PET-OMat-S (machine-learned potential) predicts that CoNiAl2 (Fm-3m, #225) has a bulk modulus of 161 GPa.
PET-MAD-S 1.6 (machine-learned potential) gives K2LiBi (Cmcm) a bulk modulus of 13 GPa.
PBEsol gives TaNb2W4Cr (R-3m, #166) a bulk modulus of 261 GPa.
LDA gives L12 AgCu3 (Pm-3m) a bulk modulus of 175 GPa.
rVV10 gives C2H8Cl2N4S2Zn (P-1, #2) a bulk modulus of 13 GPa.
MACE-MPA-0 (machine-learned potential) gives Hf3Fe4Ga (R-3m, #166) a bulk modulus of 155 GPa.
HSE06 gives TaTi5Pt2 (P-4m2, #115) a bulk modulus of 188 GPa.
PET-OMat-S (machine-learned potential) gives Ti2FeIr2CuGa2 (I222, #23) a bulk modulus of 184 GPa.
PET-OMat-S (machine-learned potential) gives Cr3Cu (P6_3/mmc, #194) a bulk modulus of 178 GPa.
PBEsol predicts that WNi8 (I4/mmm, #139) has a bulk modulus of 249 GPa.
PET-OMat-S (machine-learned potential) gives Ag2PdAuSn2 (P4/nmm) a bulk modulus of 81 GPa.
HSE06 gives Cu2AgSb (P4/mmm) a bulk modulus of 98 GPa.
MACE-MPA-0 (machine-learned potential) gives BAl4P4As (I-4, #82) a bulk modulus of 95 GPa.
PBEsol gives Fe4PtPdNi2 (Cmmm, #65) a bulk modulus of 216 GPa.
MACE-MPA-0 (machine-learned potential) gives NbV5 (Cmmm) a bulk modulus of 164 GPa.
HSE06 predicts that Al2Te3 (I41md) has a bulk modulus of 20 GPa.
EAM (force field) gives CoPt3Ti3Al (C222, #21) a bulk modulus of 178 GPa.
PET-OMat-S (machine-learned potential) gives CoAlSi (Pnma, #62) a bulk modulus of 132 GPa.
PET-MAD-S 1.6 (machine-learned potential) predicts that LaAgPb (P6_3mc, #186) has a bulk modulus of 60 GPa.
PBEsol gives ScPd3B (Pm-3m, #221) a bulk modulus of 172 GPa.
PET-OMat-S (machine-learned potential) gives Fe14CoGa (Cmmm) a bulk modulus of 142 GPa.
PBEsol gives TiAg (P4/mmm) a bulk modulus of 128 GPa.
PBEsol gives MgRuIrSn (F-43m, #216) a bulk modulus of 189 GPa.
Stillinger-Weber (force field) predicts that CdZn3Se4 (P-4m2) has a bulk modulus of 62 GPa.